Computed values

Crystal, Symmetry, Case, Method, Remark, Relative energy vs. the Pm-3m polymorph [meV atom⁻¹]
KNbO3, P4mm, -, PW91, doubtful: it includes the strain energy of another functional's geometry, -7.53
tetragonal SrSnO3, I4/mcm, -, PBEsol+D3(BJ), -, -42.29
NaNbO3, Pm, -, WC, doubtful: it includes the strain energy of another functional's geometry, -6.11
cubic PbZrO3, Pm-3m, relaxed from Pmmm, revPBE, -, 0.00
RbCdBr3, P63/mmc, -, DFT (PBEsol), -, -26.65
YAlO3, R-3c, -, LAK, doubtful: it includes the strain energy of another functional's geometry, -90.35
Sb, Cmmm, -, DFT-LDA, doubtful: it includes the strain energy of another functional's geometry, -20.80
Bi, P63/mmc, -, DFT (PBE), doubtful, 82.96
SrTiO3, P4mm, -, PBEsol+U, -, 0.00
PbHfO3, P4mm, -, DFT-LDA, -, -26.73
cubic BaZrO3, Pm-3m, started as R3m, r2SCAN meta-GGA, doubtful: it includes the strain energy of another functional's geometry, -0.11
SrZrO3, P4mm, -, DFT (PBE), -, -3.59